DFT results

compound & symmetry & case & theory & remark & result \\
\hline
ZnO & P63mc & wurtzite, uniaxial tension along [10-10], all other stress components relaxed & r2SCAN & - & true stress σ at a tensile strain of 13.8% 17.6 GPa; true stress σ at a tensile strain of 14.5% 17.9 GPa; true stress σ at a tensile strain of 15% 17.7 GPa \\
OH-terminated amorphous HfO2 (6.7 OH nm⁻²) & - & reaction HfCl4 → HfCl3* + Cl* at a full inhibitor layer of iodoethane (bound by EtI → C2H5* + I*; 1.7 per nm²), 1.19 nm² supercell, gas pressure 10 Pa & transition-state theory on r²SCAN+rVV10 & not checked against measurements; one patch of a glass that a learned potential made; the product can fall back, so it assumes a further step that takes 1 s; with estimated vibrations & log10 of the net turnover frequency in s⁻¹ at 150 °C, neglecting competing reactions -6.8; log10 of the net turnover frequency in s⁻¹ at 250 °C, neglecting competing reactions -5.4; log10 of the net turnover frequency in s⁻¹ at 350 °C, neglecting competing reactions -4.8 \\
cyclo[CH2CH2CHCHCH](ads) on NiSi(111), Ni/Si-terminated & - & - & optB88-vdW//rev-vdW-DF2 & the same calculation in rev-vdW-DF2 missed its lab check & formation energy referenced to gas-phase CH4 and H2 3.09 eV \\
zinc-blende GaAs & F-43m & interstitial Mo, neutral, 1e20 defects/cm³ & r²SCAN + T-matrix and Boltzmann transport & this method missed its lab check & phonon thermal conductivity at 300 K with mean free paths limited to 20 nm by boundary scattering 4.90 W/m·K; phonon thermal conductivity at 300 K with mean free paths limited to 100 nm by boundary scattering 8.79 W/m·K; phonon thermal conductivity at 300 K with mean free paths limited to 1000 nm by boundary scattering 14.7 W/m·K \\
first transition state in the aqueous cleavage of the Si-Si bond of SiH2(OH)-Si(GeH3)3 (a cluster model of SiGe) by F⁻ & - & 3 further explicit waters, etchant at 1 mol/L, associative path; at this point: Si-F forms & B3LYP-D4/C-PCM & - & Si–Si(leaving group) distance 2.348 angstrom; imaginary frequency magnitude 75 cm⁻¹; incipient Si–F bond length 2.219 angstrom; angle between the incoming and leaving groups at the reaction center 82 ° \\
SiMe3(OMe) adsorbed on Mo(110), with half a layer of O in threefold hollows (2×1) & - & coverage 0.89 per nm², reacted: split into SiC3H9 (on O) and CH3O (on Mo), 1 Si-O bond opened & r²SCAN+rVV10 & not checked against measurements; other products may be lower & ΔE_ads, reactive, from the gas phase (exothermic < 0) -2.00 eV \\
InGaZnO4 (amorphous) & - & Zn atom (neighbours O at 1.91, 1.91 and 2.06 Å; nearest metal Ga at 3.05 Å; 2.19 Å from the defect) at an O vacancy (charge +2; the missing O was bonded to 1 In and 3 Zn; nearest metals Zn at 2.2 Å, In at 2.2 Å, Zn at 2.4 Å, Zn at 2.5 Å and Zn at 3.3 Å) & LAK on r²SCAN geometries & such values missed their lab check; a learned potential made the glass & ⁶⁷Zn quadrupole coupling constant (C_Q) 39.6 MHz; quadrupole asymmetry parameter η 0.77 \\
LiTaO3 & R3c & LiNbO3-type, uniaxial tension along [0001], other stress components relaxed & r2SCAN & - & strain energy at 1% tensile strain 0.8 meV atom⁻¹; strain energy at 2.5% tensile strain 4.8 meV atom⁻¹; strain energy at 5% tensile strain 18.9 meV atom⁻¹; strain energy at 7.5% tensile strain 41.8 meV atom⁻¹; strain energy at 10% tensile strain 72.6 meV atom⁻¹; strain energy at 12.5% tensile strain 110.0 meV atom⁻¹ \\
V_In + 2 H near the a-Al2O3/a-In3GaZn2O8 interface & - & within non-crystalline In3GaZn2O8, 2.3 Å from interface no. 1 & HSE06 & one site in one model; not checked against measurements & E_B (positive = exothermic binding) from 2 atomic H, same charge 0 on both sides of the reaction 8.28 eV \\
gas-phase electron-impact dissociative ionization ZnHCl + e⁻ → Cl⁺ + ZnH + 2e⁻ & - & - & ωB97M-V//ωB97X-D3(BJ) & not checked against measurements & thermochemical threshold E_th(0 K) 17.63 eV \\
the Ni adatom on Al-terminated D513 Ni2Al3(10-10) & - & ideal cut, lowest-energy termination & RPBE + transition-state theory with r²SCAN vibrations & the same calculation in r2SCAN missed its lab check on pure metals' adatoms; a lower form of the defect may exist & lg D_defect (D in cm²/s, 300 °C, ⊥ [010]) -11.4; log10(δD_s / cm³ s⁻¹) at 100 °C across [010], stoichiometric crystal -35.7; log10(δD_s / cm³ s⁻¹) at 300 °C across [010], stoichiometric crystal -26.5; log10(δD_s / cm³ s⁻¹) at 400 °C across [010], stoichiometric crystal -23.9 \\
α-cristobalite SiO2(101) with single silanols (one OH per surface Si) at 4.9 per nm² & - & reaction O-H* + P(NMe2)3 → O-P(NMe2)2* + HNMe2 (first ligand exchange), 1.63 nm² supercell & HSE06-D3(BJ)//r²SCAN+rVV10 & r2SCAN+rVV10 missed its lab check on barriers & barrier height referenced to the adsorbed state 1.23 eV; E_TS relative to separated reactants 0.22 eV; backward barrier from an intermediate 1.49 eV; effective energy barrier including the desorption step (largest climb from any state to any later state) 1.23 eV \\
Ru & P63/mmc & Cd_Ru at the (10-11) CTB & PBEsol on r²SCAN geometries & not checked against measurements & ΔE_seg (smaller-volume site in the fault plane, negative = segregation favored) -0.060 eV; segregation energy at the lowest-energy site near the fault (negative = bound) -0.247 eV \\
single gas-phase pair of neutral P and Sr atoms & - & zero of energy at infinitely separated atoms, lowest electronic state obtained & scalar-relativistic ωB97M-V & not checked against measurements & interaction energy at a separation of 0.2 Å 10583.7 eV; interaction energy at a separation of 0.25 Å 6505.3 eV; interaction energy at a separation of 0.3 Å 4237.1 eV; interaction energy at a separation of 0.35 Å 2915.1 eV; interaction energy at a separation of 0.4 Å 2101.6 eV; interaction energy at a separation of 0.45 Å 1554.1 eV \\
the second intermediate in the aqueous cleavage of the Si-N bond of Si(NHSiH3)(NH2)2-NHSiH3 (a cluster model of silicon nitride) by HF2⁻ & - & 3 further explicit waters, etchant at 1 mol/L, associative path; at this point: adduct & B3LYP-D4/C-PCM & - & Si–N distance to the leaving group 1.840 angstrom; length of the new Si-F bond 1.733 angstrom; angle between the newly bound group and the leaving group at the reaction center 90 ° \\
amorphous indium gallium zinc oxide with an atomic ratio of In:Ga:Zn = 3:1:2 & - & Zn atom (bonded to 4 O; 2.46 Å from the defect) at interstitial H (charge -1; as a hydroxyl; nearest metals Zn at 2.5 Å, Ga at 2.9 Å, In at 2.9 Å, Ga at 2.9 Å and In at 3.0 Å) & LAK on r²SCAN geometries & such values missed their lab check; a learned potential made the glass; it may ionize in a larger cell; metals trap two of the electrons, and in HSE06 such forms are almost never as stable as charge +1 & ⁶⁷Zn quadrupole coupling constant (C_Q) 24.8 MHz \\